[r2SCAN+rVV10] model SiOCH: methylated a-SiO2, 2.8 Si-CH3 nm⁻², 1.4 OH nm⁻², reaction O-[C3H9Si]* + TaCl5 → O-TaCl4* + [C3H9Si]Cl at a full inhibitor layer of (dimethylamino)trimethylsilane (bound by SiMe3(NMe2) + H* → SiC3H9* + C2H7N; 0.7 per nm²), simulation cell cross-section 1.45 nm² (remark: one patch of a glass that a learned potential made; the slab may have a lower form): Bader charge of the reacting O atom at the transition state = -1.52 e, Bader charge of the reacting Si atom at the transition state = 2.86 e, Bader charge of the reacting Ta atom at the transition state = 2.67 e, Bader charge of the reacting Cl atom at the transition state = -0.62 e